Formula  System  Functional  Remark  Log10 of the reaction probability per collision from the gas (300 °C, if the layer doesn't block it)
reaction Rh(MeCp)(chd)* → Rh(cyclo[C(CH2)CHCHCHCH])(chd)* + H* on Rh(111) precovered with 7.6 CO per nm²  1.57 nm² cell, chd: 1,3-cyclohexadiene  harmonic transition-state theory on r2SCAN+rVV10//rev-vdW-DF2  the same calculation in rev-vdW-DF2 missed its lab check on clean surfaces' barriers; any barrier to entering the layer is left out; the slab's lower magnetic state isn't used; may be too fast, as any rise to the separated fragments isn't counted  0.0